DFT results

1. Cu2CdSnTe4 (space group #121), Li_Cd center, under the most favorable growth conditions for the defect: r2SCAN+rVV10 with HSE06 band edges formation energy with Fermi level in mid gap 0.10 eV
2. (110) C15 HfFe2 surface (space group #227), outermost layer half a plane of Fe, subsurface HfFe: r2SCAN surface energy 2.72 J/m²
3. (100) Ta3Zn2N surface (space group #213), outermost layer Zn, subsurface Ta: r2SCAN work function 4.27 eV
4. lead sesquioxide (Pb2O3) (space group #14), (001) surface plane, outermost layer Pb (out of PbO), subsurface O, O (out of PbO), Pb, O, O, Pb, PbO, O, O, PbO and Pb: r2SCAN tensile surface stress averaged over directions -0.4 N/m